Simulation summary

Mg2C (space group Fm-3m), (110) surface, 15.3 Å film by SCAN => electron affinity 3.25 eV
Ni4Cu3 (space group I4/mmm), (100) surface, 3.7 Å film by PBEsol => magnetic moment 0.35 μB per atom
SrTaF7 (space group P21/m), (010) surface, 7.2 Å film by HSE06 => mean distance to the nearest neighbour 2.010 Å, distance between the film's outermost nuclei 7.308 Å, shortest distance between two atoms 1.851 Å
Cd2Zn4SeTe5 (space group P3m1) by HSE06 => theoretical widest gap near the Fermi level 1.216 eV, theoretical gap between filled and empty levels 1.216 eV